Simulation summary

| Compound | System | Functional | Remark | Electron affinity [eV] |
|---|---|---|---|---|
| BiSb<sub>3</sub>Te<sub>6</sub> | free-standing 2D crystal, biaxially strained in plane by +1% | PBEsol | - | 4.49 |
| InAl<sub>2</sub>GaSe<sub>6</sub> | free-standing 2D crystal | PBE+D3(BJ) | doubtful | 5.31 |
| Mo2S3Se | sheet, +1.5% uniaxial strain along a shortest lattice vector, other dimensions held | PBE | doubtful | 4.05 |
| germanium(II) telluride | free-standing 2D crystal, biaxially strained in plane by -1% | PBEsol | - | 3.49 |